* amorphous LaAlO3, reaction La-O + CH3OH → La-OCH3 + H-O of one molecule with one La-O bond, at one 2.45 Å bond picked for a low transition state, with the attacked La bonded to 7 O, and the leaving O to 1 Al and 2 La at angles of 96° and 122° to the bond, before the molecule comes: r²SCAN+rVV10 (remark: a learned potential made the glass) Bader charge of the attacked La 2.19 e, Bader charge of the leaving O -1.51 e